Simulation summary

When Ca2Mg4Zn(0001) (space group R-3m) (film 7.4 angstroms in thickness) is calculated with PBEsol+D3(BJ) (remark: doubtful: it includes the strain energy of another functional's geometry), the γ_surf is 0.92 J/m².
We ran r2SCAN on a zinc atom occupying a nickel lattice site in MoPt3Ni3 (space group P63/m) (site fraction 1/12) and found that its D(E) averaged from about 0.4 eV below to about 0.4 eV above EF is 0.895 states/eV per atom.
We ran r2SCAN on the (100) surface of NbGeAs (space group P4/nmm) (5.3 Å film) and found that its γ_surf is 1.74 J/m².
We ran r2SCAN on a neutral lanthanum vacancy (next to 10 Mg and 3 Pt) in Mg4La2PtCu (space group Amm2) (periodic cell with 32 atoms) and found that its avg. 1NN radial relaxation around the defect (+ outward, − inward) is -0.062 Å and its largest host-atom relaxation distance is 0.191 Å.
When a neutral tin vacancy in Zn2SnSiN4 (space group I-4) (periodic cell with 40 atoms) is calculated with PBEsol, the total magnetic moment per cell is 4 μB and the largest local magnetic moment (spin contribution) is 0.517 μB.
When a slab cut parallel to the (11-20) plane of PdAuSnSb (roughly 8 Å in thickness, outermost Sn sites occupied by Pb) is calculated with optPBE-vdW, the vacuum work function is 4.53 eV.
We ran PBEsol on Ag2SiO3 (space group Pmmn) and found that its bulk elastic modulus is 116 GPa.
We ran HSE06 on Hg5S3Se2(100) (space group C2) (film 4.7 angstroms in thickness) and found that its EA is 3.33 eV.
When a chlorine atom occupying a fluorine lattice site in a sheet of AcFBrI (site fraction 1/9) is calculated with SOGGA, the IP is 6.76 eV.
We ran r2SCAN+D3(BJ) on a 2D slab of InGaSe2 (space group P3m1) (number of layers: 1) and found that its mean nearest-neighbour (NN) spacing is 2.556 Å, its height difference Δz between the highest and lowest atoms is 5.074 Å and its lattice parameter a is 3.876 Å.
When Pb2SnSTeSe (space group Cmcm) is calculated with HSE06, the mean interatomic distance between tellurium and its 6 nearest neighbouring atoms is 3.172 Å.
We ran r2SCAN+SOC on Np(001) (space group Pnma) (film 8.3 angstroms in thickness) and found that its D(E) averaged from about 0.2 eV below to about 0.2 eV above EF is 2.913 states/eV per atom.
When Hf2SiGeO8 (space group I-4m2) is calculated with LDA, the E_f is -3.30 eV per atom.
We ran PET-MAD-S 1.6 (machine-learned potential) on a lead atom occupying a niobium lattice site in NbS (space group P-3m1) (site fraction 1/18) and found that its substitution energy is 3.06 eV.
When the (100) surface of Au5Ag2Cu (space group I4/mmm) (8.0 Å film) is calculated with PET-OMAD-S (machine-learned potential), the γ_surf is 1.25 J/m².
We ran r2SCAN+rVV10 on the (100) surface of Ir8Pt (space group I4/mmm) (16.3 Å film) and found that its D(E) averaged from about 0.2 eV below to about 0.2 eV above EF is 1.147 states/eV per atom.
When the (11-20) surface of KMnVF6 (space group P312) (8.2 Å film) is calculated with WC, the largest local magnetic moment (spin contribution) is 4.603 μB.
When Ru3CoNiAl5(110) (space group P4mm) (film 4.2 angstroms in thickness) is calculated with r2SCAN (remark: doubtful), the vacuum work function is 4.72 eV.
When the (11-20) surface of CuPt-ordered InGaSb2 (space group R3m) (8.9 Å film) is calculated with r2SCAN, the computed energy band gap is 0.87 eV. As measured, bulk Ga0.5In0.5Sb (alloy, F-43m) has a band gap of 0.34 eV.
We ran HSE06 on ZrTaIr2 (space group P4/mmm) and found that its D(E) averaged from about 0.4 eV below to about 0.4 eV above EF is 0.540 states/eV per atom.
We ran r2SCAN+D3(BJ) on a 2D slab of Tl2O2ClBr (space group Pmm2) (number of layers: 2) (remark: doubtful) and found that its IP is 7.83 eV.
When a neutral beryllium vacancy (site 2 of 4) in Be4CdZn3Te8 (space group P3m1) (vs. pure elements, 48 atoms/cell) is calculated with SevenNet-l3i5 (machine-learned potential), the defect formation energy is 1.33 eV.
When a tantalum atom occupying a hafnium lattice site in HfPtGa6 (space group R-3m) (12.5% Ta doping) is calculated with r2SCAN, the lattice parameter a is 8.642 Å, the unit cell dimension c is 6.757 Å, the doped-site bond distance d_avg, averaged over the 6 nearest neighbours is 2.701 Å and the relative change in volume per atom is -0.523 %.
When a neutral indium vacancy (site 2 of 8) in In8Se7S (space group P3m1) (vs. pure elements, 48 atoms/cell) is calculated with LDA (remark: doubtful: it includes the strain energy of another functional's geometry), the defect formation energy is 2.61 eV.
When a neutral zinc vacancy (5-fold site) in CaZn2Sn2 (space group P4/nmm) (vs. pure elements, 30 atoms/cell) is calculated with PET-OMAD-S (machine-learned potential), the defect formation energy is -0.04 eV.
We ran vdW-DF3-opt2 on W substituting for Ti (site 3 of 3) in MgTi5N6 (space group C2/m) (1 in 15) and found that its D(E) averaged from about 0.4 eV below to about 0.4 eV above EF is 0.316 states/eV per atom.
We ran MACE-MPA-0 (machine-learned potential) on a neutral oxygen vacancy (site 5 of 7) in Mg2Zn5O7 (space group Cm) (vs. pure elements, 28 atoms/cell) and found that its defect formation energy is 4.32 eV.
When a copper atom occupying a manganese lattice site (site 3 of 3) in La2Mn3RhP4 (space group P-4m2) (site fraction 1/9) is calculated with PBEsol, the substitution energy is 0.82 eV.
When BaCa3Sb2O (space group I4mm) is calculated with r2SCAN, the computed energy band gap is 1.13 eV.
We ran r2SCAN on Fe6CoPt (space group Pmmm) and found that its D(E) averaged from about 0.4 eV below to about 0.4 eV above EF is 0.494 states/eV per atom, its near-EF spin polarization is -46.80 % and its largest local magnetic moment (spin contribution) is 3.083 μB.
We ran optB86b-vdW on KAu3Sn3 (space group Pmmn) and found that its D(E) averaged from about 0.4 eV below to about 0.4 eV above EF is 0.338 states/eV per atom.
We ran r2SCAN+D3(BJ)-ATM on a titanium atom occupying a zirconium lattice site in ZrPdSi (space group Pnma) (site fraction 1/8) and found that its substitution energy is 0.67 eV.